amorphous InGaZnO4 with a low mass density of 5.53 g cm⁻³, In atom (with a share of the trapped electrons; neighbours O at 2.19, 2.20 and 2.22 Å; nearest metal In at 2.98 Å; 2.71 Å from the defect) at interstitial H (charge -1; as a hydroxyl; nearest metals Zn at 2.5 Å, Ga at 2.6 Å, In at 2.7 Å, Zn at 2.8 Å and Ga at 3.0 Å) by r²SCAN ΔSCF (remark: not checked against measurements; a learned potential made the glass; the structure isn't a minimum in HSE06; metals trap two of the electrons, and in HSE06 such forms are almost never as stable as charge +1; includes a lasting rearrangement of the glass; without the cell's charged background, about 0.2 eV higher per unit of positive charge) → In 3d core-level binding energy shift relative to the In average in the defect-free film 0.36 eV